First-principles data

Meep, on r2SCAN with the gap of HSE06 run on GdO12Ta4 (space group Pm, no. 6) finished: WGP ER (λ = 365 nm) = 1.3 dB, optical transmission through the wire-grid polarizer (WGP) at 365 nm = 92 %
r2SCAN, for the best-conducting or the mean polarisation run on C4TaTi4 (space group I4/m, no. 87) (remark: above a zero of ε1 at 0.87 eV that is too damped to count) finished: energy of the lowest-lying plasmon mode for the most conducting or the mean polarization = 21.86 eV
GGA-PBEsol run on ScTbTe (space group P4/nmm, no. 129) finished: bulk modulus = 75 GPa
r2SCAN+rVV10 run on GeSe2 (space group R-3m) finished: Λ at κ_cum/κ_L = 0.5 (r2SCAN phonon BTE, 300 K) = 18.8 nm, four-phonon contribution to the total scattering rate of heat-carrying phonons at 300 K (BTE, r2SCAN) = 5.5 %, Δκ_L/κ_L from natural to isotopically pure composition (r2SCAN+vdW, 300 K) = 2.0 %
r2SCAN+rVV10 run on AgGaTe3Zn (space group I-42d, no. 122) finished: magnetic moment = 0.00 μB/atom
r²SCAN run on Cd5Li2O5(001) surface (space group C2/m, no. 12) finished: γ_surf = 0.51 J/m2
HSE06 run on ZrVO4 (space group P2/c) finished: calculated minimum direct band gap = 2.60 eV
r2SCAN+rVV10 run on BeTe (space group F-43m) finished: magnetic moment = 0.00 μB/atom
phonons at Γ and the response to a field (r2SCAN) run on HgMgS2 (space group P-4m2, no. 115) finished: static permittivity entered in the AMSET transport calculation = 12.2, effective phonon energy for polar optical scattering = 24 meV
r²SCAN run on CuKMnSe3(110) surface (space group P2_1/m, no. 11) finished: γ_surf = 0.32 J/m2
HSE06 run on thortveitite-type As2Cd2O7 (remark: without LO-TO splitting) finished: ω_max(Γ) = 965 cm^-1
r2SCAN+U run on MnO6Pr2Zr (space group P2_1/c, no. 14) (remark: 4f moments left out) finished: magnetic moment = 0.00 μB/atom
HSE06 run on FNdTe (space group P4/nmm, no. 129) (remark: 4f levels left out) finished: calculated minimum direct band gap = 1.14 eV
r²SCAN run on scheelite-type CaF4Zn(114) surface finished: γ_surf = 0.66 J/m2
r²SCAN run on KNa2(10-10) surface (space group P6_3/mmc, no. 194) finished: γ_surf = 0.17 J/m2
r²SCAN run on LaRuSi3 (space group I4mm, no. 107) finished: ρ_calc = 5.95 g/cc, energy relative to competing phases = 5 meV/atom, atomization energy per atom = 5.57 eV per atom, N(E_F) = 0.37 per eV per atom
r²SCAN run on Co2VSi (space group Fm-3m) finished: mean atomic volume = 11.2 A^3/atom
r²SCAN run on N2O3Zr8(22-1) surface (space group C2/m, no. 12) finished: work function = 3.47 eV
linear response in r2SCAN run on NTiV (space group P31m, no. 157), spin-orbit: if heavy finished: λ_ep = 0.37
r²SCAN run on Ag3Ga2InSe6 (space group I-4, no. 82) finished: heat of formation = -0.54 eV per atom
r²SCAN run on AlTa (space group Cmmm, no. 65) finished: heat of formation = -0.28 eV per atom [measured: AlTa (phase not stated): formation enthalpy -19.2 kcal/mol (298 K)]
r2SCAN+U run on NaO7V3 (space group C2, no. 5) finished: mean atomic volume = 12.6 A^3/atom
AMSET without the carriers' screening of phonons (r2SCAN's bands fitted to HSE06's, with spin-orbit coupling) run on GeMg4Si (space group R-3m, no. 166), temperature: 300, bands: hse06, carriers: electrons, doping: 19 finished: thermoelectric power from AMSET for 10¹⁹ electrons/cm³ at 300 K = -206 uV/K, AMSET-calculated power factor (PF) at 300 K, maximised over electron concentration = 15.6 μW/(cm K²), AMSET power factor at 300 K and optimal electron doping along the most favourable axis = 15.8 μW/(cm K²), thermoelectric power factor (PF) anisotropy ratio, best/worst axis, with electron doping optimised for the best axis (AMSET, T = 300 K) = 1.0, ZT at optimal n-type doping (T = 300 K, assumed κ_L) = 0.37
Boltzmann equation in the hybrid HSE06, with Hg's mass set to 65.4 run on HgMgS4Zn2 (space group I-42m, no. 121), temperature: 300, mass of: Hg, mass: 65.4 finished: proportion of lattice thermal conductivity due to interband phonon tunnelling at 300 K (Boltzmann transport, HSE06, modified mass for one element) = 1.86 %, four-phonon scattering fraction for heat-carrying phonons at 300 K (BTE, HSE06, one element's mass changed) = 18.5 %, κ_L-weighted median phonon MFP at 300 K (HSE06 BTE, one element's atomic mass modified) = 155.8 nm, κ_L along a at 300 K (HSE06 BTE, one element's mass changed) = 7.88 W/m·K, HSE06 phonon thermal conductivity in the b direction at 300 K from Boltzmann transport theory with one element's mass artificially altered = 7.88 W/m·K, c-axis lattice thermal conductivity κ_l at T = 300 K from Boltzmann transport with the HSE06 hybrid functional and a modified mass for one element = 6.77 W/m·K